Calculated properties

At the r²SCAN level, a neutral Pt-site vacancy (V_Pt) (site 3 of 5) in GaPd3Pt12 [#123] (32 atoms/cell) shows a density of states within about 0.4 eV of the Fermi energy of 1.197 states/eV per atom.
According to HSE06, a substitutional Zn impurity at the Pd site (Zn_Pd) (12-fold site) in InPd5Sb [#123] (substituted fraction x = 1/20) has a density of states within about 0.4 eV of the Fermi energy of 0.257 states/eV per atom.
At the MS-B86bl level, a substitutional Bi impurity at the Sb site (Bi_Sb) in F6PdSb [#225] (substituted fraction x = 1/4) (remark: doubtful: it includes the strain energy of another functional's geometry) shows an energy of substitution of -0.60 eV.
At the r²SCAN level, a neutral Pt-site vacancy (V_Pt) in Ba2PtSi [#160] (28 atoms/cell) shows an average nearest-neighbor outward relaxation at the defect site of 0.234 Å and a greatest distance moved by any host atom of 0.236 Å.
According to HSE06, neutral Nb on the Ca site (Nb_Ca) (site 1 of 2) in Ca4HfN8Nb3 [#166] (32 atoms per supercell, pure elements as reference) (remark: doubtful: it includes the strain energy of another functional's geometry) has a formation energy E_f of 1.25 eV.
According to optB86b-vdW, the (110) surface plane of AlNb2Ru3 [#123] (8.8 Å thick film) (remark: doubtful: it includes the strain energy of another functional's geometry) has a γ_surf of 2.37 J/m2.
At the HSE06 level, a neutral Np-site vacancy (V_Np) in BaNpO8P2 [#15] (48 atoms/cell) (remark: doubtful) shows a calculated largest gap near E_F of 1.381 eV.
At the LDA level, a substitutional W impurity at the Zr site (W_Zr) in Al4HfZr [#216] (substituted fraction x = 1/4) (remark: doubtful: it includes the strain energy of another functional's geometry) shows an energy of substitution of 2.17 eV.
At the r2SCAN+SOC level, a neutral Ga vacancy (next to 4 P) in Ga8P3As3Sb2 [Amm2] (32-atom cell, from the pure elements) (remark: doubtful: it includes the strain energy of another functional's geometry) shows a formation energy E_f of 3.95 eV.
At the PBEsol level, a neutral Sb-site vacancy (V_Sb) in a sheet of SbSe3Si (30 atoms/cell) shows a calculated largest gap near E_F of 1.157 eV and a calculated E_gap (HOMO-LUMO) of 0.000 eV.
According to HISS, the (110) surface of NbRh5In4 [P4/mmm] (8.6 Å film) has a work function of 4.53 eV.
At the rev-vdW-DF2 level, Ti substituting for Si in TaSi2 [P3212] (1 in 18) (remark: doubtful: it includes the strain energy of another functional's geometry) shows an energy of substitution of 0.74 eV.
According to r²SCAN, the (010) surface plane of Ba5In2Zn [#55] (21.2 Å thick film) has a mean distance to the closest neighbouring atom of 3.509 Å, a geometric slab thickness excluding atomic radii of 20.87 Å and a minimum interatomic distance of 3.269 Å.
According to r²SCAN, a substitutional In impurity at the Zn site (In_Zn) (site 1 of 5) in CdSSe5Zn5 [#156] (substituted fraction x = 1/15) has an a-axis length of 4.054 Å, a c-axis length of 20.03 Å, a mean dopant–neighbour distance over the 4 closest atoms of 2.737 Å and a ΔV/V (per-atom volumes) of 2.453 %.
At the MS0 level, the (100) surface plane of AlCuPd2 [#139] (12.0 Å thick film) shows a work function of 4.59 eV.
According to LDA, a nanosheet of GaGeSbSe [#156] (2-layer slab) has a hole eff. mass (directional harmonic avg.) of 0.186 mₑ.
At the HSE06 level, the (11-20) surface plane of Co3Fe2Pd3 [#156] (4.0 Å thick film) (remark: doubtful: it includes the strain energy of another functional's geometry) shows a γ_surf of 1.82 J/m2.
At the r2SCAN+rVV10 level, Cu3Ni [#123] shows a mean atomic volume of 11.0 Å^3/atom.
At the r²SCAN level, the (100) surface plane of AgCuSb [#139] (8.3 Å thick film) shows a density of states within about 0.2 eV of the Fermi energy of 0.360 states/eV per atom.
At the r²SCAN level, the (110) surface of B2NP [Pmc21] (10.0 Å film) shows an electron affinity (EA) of 4.07 eV.
According to MACE-MPA-0 (machine-learned potential), Ga2InO6Sc [#15] has a modulus of rigidity (Hill average) of 60.09 GPa, an aggregate Young's modulus Y (VRH) of 157.3 GPa, an ω_max(Γ) of the simulation cell of 684.3 1/cm, a Poisson's ratio (Hill) of 0.309, a speed of sound (longitudinal, polycrystalline) of 6.417 km/s and a polycrystalline transverse sound velocity of 3.376 km/s.
According to r²SCAN, NiAs-type AlAs has an a-axis length of 3.756 Å and a c-axis length of 5.919 Å.
According to r²SCAN, a substitutional Ru impurity at the Ti site (Ru_Ti) in cubic Al3Ti (25% Ru doping) has a mean dopant–neighbour distance over the 12 closest atoms of 2.856 Å and a ΔV/V (per-atom volumes) of 0.444 %.
According to MACE-MPA-0 (machine-learned potential), MgZn5GeO8 [Immm] has an E_form of -1.71 eV/atom.
According to GAM, a substitutional Ta impurity at the W site (Ta_W) in GaRh9W2 [#123] (substituted fraction x = 1/8) (remark: doubtful: it includes the strain energy of another functional's geometry) has an energy of substitution of -1.28 eV.
According to r2SCAN+SOC, the (110) surface of Mg2Rh3In [P4/mmm] (8.9 Å film) has a work function of 4.38 eV.
At the LDA level, a neutral N vacancy (site 3 of 3) in In3AlN3As [P3m1] (32-atom cell, from the pure elements) (remark: doubtful: it includes the strain energy of another functional's geometry) shows a formation energy E_f of 2.53 eV.
According to HISS, the (101) surface plane of Co2Ni4Zr [#139] (7.3 Å thick film) (remark: doubtful: it includes the strain energy of another functional's geometry) has a γ_surf of 1.44 J/m2.
According to r2SCAN+D3(BJ), InSiTe3 [#162] has a calculated largest gap near E_F of 0.660 eV and a calculated E_gap (HOMO-LUMO) of 0.660 eV.
According to r²SCAN, SbSnTi [#70] has an E_form of -0.33 eV/atom.
According to optPBE-vdW, Y substituting for Sc (5-fold site) in Sc3AlO6 [C2/m] (1 in 12) (remark: doubtful: it includes the strain energy of another functional's geometry) has an energy of substitution of -0.52 eV.
According to HSE06, a substitutional Cl impurity at the O site (Cl_O) in Mg3O4Zn [#215] (substituted fraction x = 1/16) (remark: doubtful: it includes the strain energy of another functional's geometry) has an energy of substitution of 4.17 eV.